Within r2SCAN, cubic Ge3N4 in No. 220 is found to have a V/N of 11.3 A^3/atom.
monoclinic Fe3CrO6 in No. 8 was studied in HSE06, where its V/N equals 10.9 A^3/atom.
Within r2SCAN, orthorhombic Zn3CoTaN4 in No. 35 is found to have a V/N of 12.5 A^3/atom.
Co2Pd14S7 in Fmm2 was studied in r2SCAN, where its V/N equals 15.5 A^3/atom.
Within r2SCAN+rVV10, tetragonal Ga(CO3)F in No. 87 is found to have a V/N of 12.8 A^3/atom.
Within r2SCAN, cubic MoSi in No. 198 is found to have a V/N of 14.3 A^3/atom.
rhombohedral CsLiMgH4 in No. 160 was studied in r2SCAN, where its V/N equals 14.7 A^3/atom.
orthorhombic TmSc3O6 in No. 73 was studied in r2SCAN, where its V/N equals 12.4 A^3/atom.
Within r2SCAN+rVV10, monoclinic V4SiAs4 in No. 11 is found to have a V/N of 15.7 A^3/atom.
Within r2SCAN, rhombohedral Co3RuRh2 in No. 155 is found to have a V/N of 12.6 A^3/atom.
Cu2MgSnS4 in Pm was studied in r2SCAN+rVV10, where its V/N equals 18.4 A^3/atom.
Within r2SCAN, AlHfVO6 in Pnc2 is found to have a V/N of 9.8 A^3/atom.
Within r2SCAN, monoclinic RuSiO3 in No. 15 (non-spin-polarized) is found to have a V/N of 10.5 A^3/atom.
Within r2SCAN, triclinic BaZrNbSe5 in No. 1 is found to have a V/N of 29.2 A^3/atom.
rhombohedral KLaVWO6 in No. 148 was studied in HSE06, where its V/N equals 12.5 A^3/atom.
monoclinic Mn7C in No. 12 was studied in r2SCAN, where its V/N equals 13.3 A^3/atom.